First-principles data

With DFT-HSE06, we obtain for a palladium dopant on an aluminum site (Pd_Al) in Cr3Si-type AlNb3 (1 in 16) (remark: doubtful: the cell isn't fully relaxed) a DOS within ~0.4 eV of E_F of 0.907 states/eV per atom.

Calculations on the neutral boron interstitial (B_i) in CaCo4LaP4 in P4/mmm, #123 (40-atom cell, from the pure elements) with r2SCAN+rVV10 (remark: doubtful: it includes the strain energy of another functional's geometry) yield a ΔE_f of 0.90 eV.

With DFT-r2SCAN, we obtain for the C5OTi6(010) surface in C2/m, #12 (9.1 Å film) a surface energy per unit area of 4.24 J/m2.

Calculations on a neutral vacant sulfur site (Va_S) (site 2 of 5) in Hf2S10TiV2 in P-3m1, #164 (45-atom cell, from the pure elements) with rVV10 yield a ΔE_f of 2.03 eV.

Calculations on a neutral vacant antimony site (Va_Sb) (next to 10 Hf) in Hf10PtSb5 in C2, #5 (32-atom cell) with DFT-r2SCAN yield a DOS within ~0.4 eV of E_F of 0.693 states/eV per atom.

Calculations on the Mo2TaW2(0001) surface in R-3m, #166 (9.1 Å film) with DFT-PBEsol yield a surface energy per unit area of 3.37 J/m2.

With optB88-vdW, we obtain for a neutral vacant iodine site (Va_I) (site 4 of 6) in ordered In0.5Al0.5I2 in P21/m, #11 (24-atom cell) a total magnetic moment per cell of 1 Bohr magnetons and a maximum spin magnetic moment on a single atom of 0.577 Bohr magnetons.

With DFT-r2SCAN, we obtain for scotlandite (O3PbS) a minimum distance between any two atoms of 1.530 angstrom.

Calculations on Ca2LaO6Ru in R-3, #148 with DFT-PBEsol yield a maximum spin magnetic moment on a single atom of 1.961 Bohr magnetons and an optical transition energy (median) of 5.441 eV.

With rev-vdW-DF2, we obtain for Nb substituting for Ti (site 2 of 2) in Ti4GaC2Se in P-6m2 (1 in 16) a DOS within ~0.4 eV of E_F of 0.345 states/eV per atom.

Calculations on the Rh3Ru4(0001) surface in P63/m, #176 (6.4 Å film) with HSE12 yield a workfunction of 5.05 eV.

With DFT-PBEsol, we obtain for a neutral In vacancy in In2Ga2PAs3 in P-4m2 (32-atom cell, from the pure elements) a ΔE_f of 3.28 eV.

Calculations on the CoGeZr(010) surface in Pnma, #62 (9.7 Å film) with DFT-HSE06 yield a calculated band gap of 0.00 eV.

With r2SCAN+D3(BJ)+SOC, we obtain for a neutral Ru vacancy in LaRu2In2B in P4/mmm (24-atom cell) a DOS within ~0.4 eV of E_F of 0.466 states/eV per atom.

Calculations on the Mo8Ta(110) surface in I4/mmm, #139 (13.3 Å film) with HISS yield a workfunction of 4.58 eV.

With rVV10, we obtain for a silicon dopant on an aluminum site (Si_Al) (site 1 of 3) in Al3Ga4InSe8 in P3m1, #156 (1 in 12) (remark: doubtful: the moment doesn't fit the electron count, so bands are partly filled on this k-mesh) a total magnetic moment per cell of 0.733 Bohr magnetons and a maximum spin magnetic moment on a single atom of 0.150 Bohr magnetons.

Calculations on KNbO3 in R-3, #148 with DFT-r2SCAN yield a unit-cell edge length a of 5.459 angstrom, a c of 17.69 angstrom, a crystallographic density D_x of 3.930 g cm⁻³, a mean NN distance of 2.057 angstrom and a minimum distance between any two atoms of 1.908 angstrom. In the lab, KNbO3 (perovskite type) shows a density of 4.62 g/cm³ (X-ray cell volume).

With DFT-PBEsol, we obtain for Sr5AgZn4 in P4/mmm (remark: without LO-TO splitting) a maximum zone-center phonon frequency (no LO-TO splitting) of 121 cm-1.

With DFT-r2SCAN, we obtain for Ag3NiPd4 in Fmmm, #69 (remark: doubtful: it includes the strain energy of another functional's geometry) a ΔH_mix relative to Pd5Ag3 (Fmmm) and Ni5Ag3 (Fmmm) of -5.137 meV atom⁻¹.

Calculations on a manganese dopant on a cadmium site (Mn_Cd) (site 2 of 3) in ordered Cd0.75Hg0.25S in Pm, #6 (1 in 12) with DFT-PBEsol yield a total magnetic moment per cell of 5 Bohr magnetons and a maximum spin magnetic moment on a single atom of 4.130 Bohr magnetons.

Calculations on a neutral Xe interstitial in Ti2Cl3I3 in Amm2 (32-atom cell) with rVV10 yield a DOS within ~0.4 eV of E_F of 0.855 states/eV per atom, a DOS spin polarization near E_F of 8.10 %, a total magnetic moment per cell of 0.620 Bohr magnetons and a maximum spin magnetic moment on a single atom of 0.092 Bohr magnetons.

Calculations on Bi substituting for Sb (6-fold site) in KV3Sb5 in P6/mmm (1 in 15) with PBEsol+DMFT yield a largest local d moment surviving at long times in the paramagnet of 0.369 Bohr magnetons and a largest unscreened (instantaneous) d-shell local moment of 1.925 Bohr magnetons.

Calculations on a tellurium dopant on a sulfur site (Te_S) (site 1 of 2) in ordered CdS0.6Se0.4 in Cm, #8 (1 in 9) with DFT-r2SCAN yield a ΔE_sub of 0.68 eV.

With DFT (LDA), we obtain for the (110) surface of Cu2In2Sb in C2/m (10.5 Å film) a workfunction of 4.56 eV.

With PET-OMat-S (machine-learned potential), we obtain for a neutral Y interstitial in YMn4Si2 in Cmmm (28-atom cell, from the pure elements) a ΔE_f of 6.50 eV.

With r2SCAN+rVV10, we obtain for A15 SnTa3 a DOS within ~0.4 eV of E_F of 0.925 states/eV per atom.

Calculations on Br4Cl2ReTl2 in C2/m, #12 with DFT-HSE06 (remark: not the ground state) yield a calculated band gap of 2.34 eV.

With r2SCAN+rVV10, we obtain for a 2D sheet of Hf3S9TeZr2 in Cm, #8 (2 layers) (remark: doubtful) an electron affinity (EA) of 5.13 eV.

With DFT-PBEsol, we obtain for a germanium dopant on a bismuth site (Ge_Bi) (4-fold site) in Ba2Bi3Pd4Sb in C222, #21 (1 in 9) a DOS within ~0.4 eV of E_F of 0.516 states/eV per atom.

Calculations on Ge4Ir4LaSr in P4/mmm, #123 with DFT-HSE06 yield a DOS within ~0.4 eV of E_F of 0.288 states/eV per atom.

With DFT (LDA), we obtain for a slab model of the (010) surface of AuSn4 (about 12 Å thick, with Sb for the outermost Sn) (remark: doubtful) a DOS within ~0.2 eV of E_F of 0.684 states/eV per atom.

Calculations on the Cs2F6FeRb(110) surface in Fm-3m, #225 (13.0 Å film) with DFT-HSE06 yield a net spin moment of 0.50 μB/atom.